A nanosheet of ZrMoS4 (in-plane strain: +1.2%, biaxial) was studied in PBEsol, where its average DOS within approximately ±0.2 eV of the Fermi level equals 0.633 states/eV per atom.
Within Tersoff (force field), GeSi13 [R3m, No. 160] is found to have a lowest optical-branch frequency at the BZ center (negative for an imaginary mode) of 59.26 cm⁻¹.
BaZnSe2 [P3m1] (at 1.5 GPa) was studied in AM05, where its calculated energy band gap equals 0.64 eV.
Within r2SCAN, ordered GeS0.5Se0.5 [Pmn2_1, No. 31] (remark: doubtful: it includes the strain energy of another functional's geometry) is found to have a formation enthalpy of -0.23 eV atom⁻¹.
Within PBEsol, MgCdSe2 [Amm2] is found to have an atomic volume of 27.2 Å³/atom.
MgZn4O5 [R3m] (+1.5% biaxial strain in the (0001) plane) was studied in rigid-ion Morse (force field), where its atomic volume equals 11.9 Å³/atom.
Within PBEsol, Fe2Pt2PdNi [Cm, No. 8] (+3.6% strain along the [100] axis, no transverse cell relaxation) is found to have an average DOS within approximately ±0.2 eV of the Fermi level of 0.897 states/eV per atom, a spin polarization near EF of -52.18 % and a maximum spin magnetic moment on a single atom of 3.012 μB.
Within LDA, In5GaP6 [Pm, No. 6] (ε_[010] = -3%, uniaxial) is found to have an atomic volume of 23.6 Å³/atom.
A nanosheet of tungsten disulphide was studied in PBE, where its unit cell dimension a equals 3.186 Å, its average distance from each atom to its closest neighbor equals 2.420 Å and its distance between the outermost atomic planes equals 3.146 Å.
CuCo2BiO4 [C2/m, No. 12] (under an applied pressure of 5 GPa) was studied in r2SCAN (remark: doubtful), where its average DOS within approximately ±0.2 eV of the Fermi level equals 0.248 states/eV per atom.
ordered CuTe0.5Se0.5 [P3m1, No. 156] was studied in PBEsol, where its theoretical density equals 6.613 g/cc, its average distance from each atom to its closest neighbor equals 2.455 Å, its unit cell dimension a equals 3.997 Å, its c lattice constant equals 18.17 Å and its d_avg (Te site to first-shell neighbours) equals 2.544 Å.
Within r²SCAN+D4, BiSbSTe2 [R3m, No. 160] is found to have a modulus of rigidity (Hill average) of 14.45 GPa, a modulus of elasticity (Hill average) of 37.77 GPa, an elastic stiffness constant C11 of 65.35 GPa, an elastic stiffness constant C12 of 37.82 GPa and an elastic stiffness constant C13 of 19.27 GPa.
YHf2Nb [Pmm2] was studied in PET-OMAD-S (machine-learned potential), where its lowest optical-branch frequency at the BZ center (negative for an imaginary mode) equals 21.64 cm⁻¹.
Within PBE+D3, AlInSb2 [Ima2] is found to have a formation enthalpy of -0.14 eV atom⁻¹.
SiO2 [P212121] (+1.5% biaxial strain in the (100) plane, other dimensions held) was studied in PBE, where its average distance from each atom to its closest neighbor equals 1.625 Å, its d_min(O–first shell) equals 1.625 Å and its d_max from O to its first coordination shell equals 1.626 Å.
Within PBEsol, Ba3HfSn2O9 [Cmmm] is found to have a formation enthalpy of -2.75 eV atom⁻¹.